{"compound": "diamond cubic Si", "space_group": "Fd-3m", "system": "Te on Si's site next to a vacancy of Si, charge +1, spin 1/2, about Cs symmetry, nucleus: Si with 4 Si at 2.35 to 2.36 Å, 5.9 Å from the atom with the most spin", "method": "DD-PBE0 on HSE06 geometries", "atomic spin population (Voronoi partitioning) [electrons]": 0.015}
{"compound": "4H-SiC", "system": "V_C, 4H polytype, charge +1, spin 1/2, on the quasi-cubic site of C, about Cs symmetry, nucleus: Si with 4 C at 1.88 to 1.90 Å, 3.03 Å from the atom with the most spin, mean of 2 alike", "method": "r²SCAN on HSE06 geometries", "atomic spin population (Voronoi partitioning) [electrons]": 0.011}